* NdRhSi3 (I4mm, #107): r²SCAN magnetization M 0.64 μB/atom